Simulation summary

Q: What does r²SCAN give for Ga2PdPtCa [P4/nmm]?
A: The lattice constant a is 4.146 Å, the lattice constant c is 10.84 Å, the density ρ is 8.572 g/cc, the average nearest-neighbor distance is 2.642 Å and the shortest interatomic distance d_min is 2.489 Å.

Q: What does r²SCAN give for Tl2SnTe5 [Fmmm]?
A: The lattice constant a is 12.01 Å, the b-axis lattice constant is 12.11 Å and the lattice constant c is 15.29 Å.

Task: estimate the r²SCAN result for HfAuCu4 [F-43m].
Answer: lattice constant a 6.886 Å, density ρ 12.81 g/cc, average nearest-neighbor distance 2.573 Å and average distance from Au to its 16 nearest neighbors 2.886 Å

Task: estimate the rVV10 result for GaI2 [C2/m].
Answer: lattice constant a 10.59 Å, b-axis lattice constant 8.512 Å and lattice constant c 5.479 Å

Q: What does r²SCAN give for substitutional ruthenium on the titanium site (15-fold site) in Ti5Si3 [P6_3/mcm] (1 out of 20)?
A: The lattice constant a is 7.438 Å, the lattice constant c is 5.100 Å, the mean dopant–neighbour distance over the 15 closest atoms is 2.962 Å and the ΔV_atom/V_atom is -0.971 %.

Task: estimate the r²SCAN result for substitutional zinc on the germanium site (4-fold site) in ordered CaPd2Sn0.5Ge1.5 [C222] (1 out of 9).
Answer: lattice constant a 6.038 Å, b-axis lattice constant 6.033 Å, lattice constant c 10.69 Å, mean dopant–neighbour distance over the 4 closest atoms 2.708 Å and ΔV_atom/V_atom -0.412 %

Task: estimate the r²SCAN result for Hf3Co4Si4 [Immm].
Answer: lattice constant a 3.738 Å, b-axis lattice constant 6.412 Å and lattice constant c 12.52 Å

Task: estimate the r²SCAN result for NiMg11Sr [P-1].
Answer: lattice constant a 5.688 Å, b-axis lattice constant 7.755 Å and lattice constant c 7.762 Å